First-principles data

Formula & Symmetry & Case & Theory & Energy relative to the unstrained structure [meV per atom] & Shear stress [GPa] \\
\hline
LiAsF$_6$ & R$\bar{3}$, No. 148 & sheared by +1.12% between the [11$\bar{2}$0] and [1$\bar{1}$00] axes & PET-OMat-S (machine-learned potential) & 0.075 & 0.180 \\